Simulation summary

CsMg4PAs2 [P4/mmm], -1% biaxial strain in the (100) plane by r²SCAN+SOC => energy relative to the unstrained cell 1.234 meV/atom, mean in-plane stress, positive in tension -0.764 GPa
YSH [P6_3/mmc], -2% biaxial strain in the (11-20) plane by r2SCAN meta-GGA => energy relative to the unstrained cell 8.509 meV/atom, mean in-plane stress, positive in tension -4.653 GPa